Computed values

| Compound | Space group | Case | Method | Remark | Result |
|---|---|---|---|---|---|
| TaSiGe₂ | P4̄m2 | - | DFT-PBE | - | density of states within about 0.2 eV of the Fermi level 0.763 states/eV per atom; elastic constant C11 84.83 GPa; elastic constant C12 49.87 GPa; elastic constant C13 65.45 GPa; elastic constant C33 127.8 GPa; elastic constant C44 -11.71 GPa |
| FeCo2Si | Fm-3m | +1% biaxial strain in the (001) plane | WC | doubtful | density of states within about 0.2 eV of the Fermi level 0.908 states/eV per atom; spin polarisation near the Fermi level -58.43 % |
| Ta | Fm-3m | - | DFT (LDA) | - | density of states within about 0.2 eV of the Fermi level 1.196 states/eV per atom; mean Fermi velocity 5.856 10⁵ m/s |
| ordered ScTa₀.₅Nb₀.₅Ag₂ | Pmm2 | - | DFT-PBEsol | - | density of states within about 0.2 eV of the Fermi level 1.140 states/eV per atom |